First-principles data

| crystal | system | functional | remark | result |
|---|---|---|---|---|
| strontium-doped ZrO₂ in the polar Pca2_1 phase, Sr on 3.12% of cation sites with compensating V_O on 1.56% of O sites | Zr₃₁SrO₆₃ SQS (one configuration), (111) film strained biaxially by 0%, collective polarization reversal, anions crossing the cation planes, Pbcm-mediated | HSE06 on r2SCAN+rVV10 geometries | not checked against measurements | polarization switching barrier 158.6 meV per formula unit |
| AlN (wurtzite), Zn content 12.5% and Hf content 12.5% of cation sites | stress-free, single Al₃₆Zn₆Hf₆N₄₈ special quasirandom structure, collective polarization reversal through the hexagonal-BN-like intermediate | r2SCAN+rVV10 | not checked against measurements | polarization switching barrier 165.9 meV per formula unit; E_reversed − E_initial (dopants fixed in place) -8.0 meV per formula unit; ferroelectric polarization Ps along c, half of the total reversal 2P_s 121.7 μC cm⁻² |
| polar orthorhombic (Pca21) Hf₀.₅Zr₀.₅O₂ with Ti on 6.25% of the cation sites | +1% biaxially strained (111) film, disorder represented by a single Hf₁₅Zr₁₅Ti₂O₆₄ SQS, concerted polarization flip along the tetragonal pathway | HSE06 on r2SCAN+rVV10 geometries | not checked against measurements | polarization switching barrier 53.4 meV per formula unit |
| polar Pca2₁ orthorhombic ZrO₂ | (111) film, -3% biaxial strain, homogeneous switching via Pbcm with O crossing the cation planes | HSE06 on r2SCAN+rVV10 geometries | not checked against measurements | polarization switching barrier 133.9 meV per formula unit |